HSE06-D3(BJ)//r2SCAN+rVV10 run on hydroxylated monoclinic ZrO2(-111), with 4.5 bridging OH per nm², carrying the product of O-H* + Ru(PhEt)(Et-chd) → O-Ru(PhEt)(Et-chd·H)*, reaction Ru(PhEt)(Et-chd·H)* + H2 → RuH(PhEt)(Et-chd·H)* + H* (with that H on an atom that held the fragment), slab cell with a surface area of 1.33 nm² (remark: not checked against measurements; the reference surface relaxed to a lower form; the surface rearranged as it relaxed) finished: reaction energy with the products still adsorbed and the surface annealed, referenced to the separated reactants = -0.57 eV
transition-state theory on r2SCAN+rVV10 run on pristine Ru(0001), reaction [C5H14NSi]* + CoCp2 → C5H5* + [C5H14NSi]Co(C5H5)* (CoCp2 = bis(cyclopentadienyl)cobalt) at a full inhibitor layer of (dimethylamino)trimethylsilane (bound by SiMe3(NMe2) → SiC5H14N* + ½ H2; 1.9 per nm²), surface cell area 1.57 nm², p = 10 Pa (remark: not checked against measurements; from a constrained structure, not a true saddle; its electronic state is in doubt; with estimated vibrations) finished: log10 of the attempt frequency for reaction from the adsorbed state in s⁻¹ at 250 °C = 11.7, lg(k/s⁻¹) for the reaction starting from the adsorbed state, 250 °C = -23.3
transition-state theory on optB88-vdW//r2SCAN+rVV10 run on amorphous SiO2 with 4.1 OH/nm², reaction O-H* + Mn(iPr-amd)2 → O-Mn(iPr-amd)* + HiPr-amd (Mn(iPr-amd)2 = bis(N,N'-diisopropylacetamidinato)manganese), surface cell area 1.45 nm², p = 10 Pa (remark: r2SCAN+rVV10 missed its lab check on sticking probabilities; an upper limit; no saddle was found; one patch of a glass that a learned potential made; the slab has a lower form) finished: log10 of the reactive sticking probability at 250 °C = 0.0
RPBE//r2SCAN+rVV10 run on bare TiN(100), reaction C4H10N* → C4H9N + H* at a full inhibitor layer of butylamine (bound by BuNH2 → C4H10N* + ½ H2; 5.6 per nm²), 1.78 nm² cell (remark: r2SCAN+rVV10 missed its lab check on layers' densities and losses) finished: energy barrier = 1.19 eV, reaction energy to the adsorbed products = 1.07 eV, reaction energy to the separated products = 0.79 eV, byproduct desorption energy, E_des = -0.28 eV
transition-state theory on r2SCAN+rVV10 run on aminated monoclinic HfO2(001) with 3.8 × 10¹⁴ cm⁻² bridging NH2 and 3.8 × 10¹⁴ cm⁻² bridging OH, MoO2Cl2 adsorbed on a full inhibitor layer of aniline (bound by aniline + NH2* → C6H6N* + NH3; 3.8 per nm²), less one molecule per cell,, slab cell with a surface area of 1.06 nm² (remark: not checked against measurements; the slab has a lower form; with estimated vibrations) finished: Arrhenius E_des for intact molecular desorption at 400 °C = 1.56 eV, base-10 logarithm of the Arrhenius A factor for non-dissociative desorption in s⁻¹ at 400 °C = 18.6, base-10 logarithm of the rate constant for desorption of the intact molecule in s⁻¹ at 250 °C = 3.5, base-10 logarithm of the rate constant for desorption of the intact molecule in s⁻¹ at 400 °C = 6.9, base-10 logarithm of the rate constant for desorption of the intact molecule in s⁻¹ at 550 °C = 9.0
transition-state theory on optB88-vdW//r2SCAN+rVV10 run on bare W(110), reaction [C2H5O]* + Mo(cht)(CO)3 → [C2H5O]Mo(cht)(CO)2* + CO (Mo(cht)(CO)3 = tricarbonyl(cycloheptatriene)molybdenum) at a full inhibitor layer of ethanol (bound by EtOH → C2H5O* + ½ H2; 6.7 per nm²), 1.48 nm² cell, gas at 10 Pa (remark: not checked against measurements; from a constrained structure, not a true saddle; the final products' energy is unknown; with estimated vibrations) finished: log10(net TOF / s⁻¹) at 150 °C, without competing reactions = -51.5, log10(net TOF / s⁻¹) at 250 °C, without competing reactions = -42.5, log10(net TOF / s⁻¹) at 350 °C, without competing reactions = -36.4
transition-state theory on optB88-vdW//r2SCAN+rVV10 run on bare Mo(110), Mo(CO)6 adsorbed on a full inhibitor layer of (dimethylamino)dimethyl(octyl)silane (bound by SiMe2(nOct)(NMe2) → SiC12H28N* + ½ H2; 2.6 per nm²), 1.54 nm² cell, gas at 10 Pa (remark: not checked against measurements; with estimated vibrations) finished: base-10 logarithm of the equilibrium fractional coverage of the intact adsorbate at 250 °C, without reactions = -5.9
transition-state theory on optB88-vdW//r2SCAN+rVV10 run on bare cubic TaN(100), distorted, tetrakis(dimethylamido)hafnium adsorbed on a full inhibitor layer of aniline (bound by aniline → C6H6N* + ½ H2; 3.9 per nm²), 1.54 nm² cell (remark: not checked against measurements; its electronic state is in doubt; the ideal slab's distortion is peculiar to this cell; with estimated vibrations) finished: Arrhenius E_des for intact molecular desorption at 250 °C = 0.86 eV, base-10 logarithm of the rate constant for desorption of the intact molecule in s⁻¹ at 150 °C = 8.9, base-10 logarithm of the rate constant for desorption of the intact molecule in s⁻¹ at 250 °C = 10.8, base-10 logarithm of the rate constant for desorption of the intact molecule in s⁻¹ at 350 °C = 12.2
r2SCAN+rVV10 run on amorphous MoO3 with 4.1 OH per nm² (a model of molybdenum's native oxide), reaction Ru(EtCp)2 → C14H17Ru* + H* (by C-H scission; Ru(EtCp)2 = bis(ethylcyclopentadienyl)ruthenium) at a full inhibitor layer of ethanol (bound by EtOH + OH* → C2H5O* + H2O; 3.4 per nm²), 1.46 nm² cell (remark: not checked against measurements; its electronic state is in doubt; may be too low, as electrons probably enter the slab's coarsely sampled conduction band; one patch of a glass that a learned potential made; the reference layer relaxed to a lower form) finished: adsorbed-product state energy with respect to the isolated reactants = -0.90 eV
transition-state theory on r2SCAN+rVV10 run on AlN(0001) terminated by 75% Al-NH2 and 25% Al-NH3, following the surface step N-H(s) + MoO2Br2 → N-MoO2Br(s) + HBr, reaction MoO2Br* + H2 → MoHO2* + HBr, surface cell area 1.00 nm², p = 10 Pa (remark: not checked against measurements; an unconfirmed saddle; the adsorbed by-product has given its proton to another atom; the polar slab has an unscreened field; the precursor's own reaction is doubtful; with estimated vibrations) finished: log10(net TOF / s⁻¹) at 150 °C, without competing reactions = -13.6, log10(net TOF / s⁻¹) at 250 °C, without competing reactions = -10.3, log10(net TOF / s⁻¹) at 350 °C, without competing reactions = -8.0, log10(net TOF / s⁻¹) at 450 °C, without competing reactions = -6.3
optB88-vdW//r2SCAN+rVV10 run on pristine Cu(110), reaction MoCl5 → MoCl5* (between the inhibitors) at a full inhibitor layer of aniline (bound by aniline → C6H6N* + ½ H2; 3.7 per nm²), slab cell with a surface area of 1.08 nm² (remark: not checked against measurements; the top may be a constrained point on the way into the layer) finished: transition-state level, with the zero of energy at the separated reactants = -1.05 eV
ωB97M-V//r2SCAN+rVV10 run on F-terminated amorphous Al2O3 (7.2 F nm⁻²), reaction F* + Hf(MeCp)2Me(OMe) → OMe* + Hf(MeCp)2MeF (Hf(MeCp)2Me(OMe) = methoxo(methyl)bis(methylcyclopentadienyl)hafnium), slab cell with a surface area of 2.22 nm² (remark: r2SCAN+rVV10 missed its lab check on barriers; a higher saddle may lie on the way; one patch of a glass that a learned potential made; the slab has a lower form) finished: ΔE‡ (from the adsorbed state) = 1.24 eV, transition-state level, with the zero of energy at the separated reactants = -1.14 eV
r2SCAN+rVV10 run on H-terminated Si0.5Ge0.5(100)-(2×1) (one H per dimer atom), reaction Ge-H* + SiH3Cl → Ge-SiH3* + HCl, slab cell with a surface area of 1.22 nm² (remark: not checked against measurements; one random arrangement of the alloy) finished: adsorbed-product state energy with respect to the isolated reactants = 0.33 eV, reaction energy from the separated reactants to the separated products = 0.50 eV, byproduct desorption energy, E_des = 0.17 eV
transition-state theory on r2SCAN+rVV10 run on H-terminated Ge(100)-(2×1), one H per surface dimer atom, reaction Ge-H* + Hf(NMe2)4 → Ge-NMe2* + HfH(NMe2)3 (Hf(NMe2)4 = tetrakis(dimethylamido)hafnium), surface cell area 1.28 nm², p = 10 Pa (remark: this method missed its lab check on sticking probabilities; a lower path may exist; with estimated vibrations) finished: log10(net TOF / s⁻¹) at 150 °C, without competing reactions = -7.6, log10(net TOF / s⁻¹) at 250 °C, without competing reactions = -6.6, log10(net TOF / s⁻¹) at 350 °C, without competing reactions = -5.9, log10(net TOF / s⁻¹) at 450 °C, without competing reactions = -5.4
transition-state theory on rev-vdW-DF2//r2SCAN+rVV10 run on amorphous Ta2O5 with 4.7 OH/nm², reaction Mo(MeCp)(CO)2(NO) → Mo(CO)2(NO)* + MeCp* (Mo(MeCp)(CO)2(NO) = dicarbonyl(methylcyclopentadienyl)(nitrosyl)molybdenum), surface cell area 1.27 nm², p = 10 Pa (remark: this method missed its lab check on sticking probabilities; one patch of a glass that a learned potential made; the product can fall back, so it assumes a further step that takes 1 s; the saddle may be that of another motion; the slab has a lower form; with estimated vibrations) finished: log10(net TOF / s⁻¹) at 150 °C, without competing reactions = -13.0, log10(net TOF / s⁻¹) at 250 °C, without competing reactions = -13.4, log10(net TOF / s⁻¹) at 350 °C, without competing reactions = -13.6, log10(net TOF / s⁻¹) at 450 °C, without competing reactions = -13.8
HSE06-D3(BJ)//r2SCAN+rVV10 run on rutile SnO2(110), hydroxylated (terminal OH: 4.7 nm⁻², bridging OH: 4.7 nm⁻²), reaction O-H* + HfCl4 → O-HfCl3* + HCl at a full inhibitor layer of (dimethylamino)trimethylsilane (bound by SiMe3(NMe2) + H* → SiC3H9* + C2H7N; 2.3 per nm²), slab cell with a surface area of 1.29 nm² (remark: not checked against measurements; sensitive to the slab's thickness) finished: reaction energy from the separated reactants to the separated products = 0.11 eV
transition-state theory on rev-vdW-DF2//r2SCAN+rVV10 run on amorphous Si3N4 with 4.3 NH2 and 4.3 NH per nm², reaction [C5H7O2]* + Mo(C6H6)2 → [C5H7O2]Mo(C6H6)* + C6H6 at a full inhibitor layer of acetylacetone (enol) (bound by Hacac + NH2* → C5H7O2* + NH3; 3.4 per nm²), less one molecule per cell,, 1.16 nm² cell, gas at 10 Pa (remark: not checked against measurements; from a constrained structure, not a true saddle; its edge-sharing tetrahedra may be unusually reactive; one patch of a glass that a learned potential made; the slab has a lower form; with estimated vibrations) finished: Arrhenius activation energy for reaction from the adsorbed state (250 °C) = 1.24 eV, lg(k/s⁻¹) for the reaction starting from the adsorbed state, 250 °C = 0.3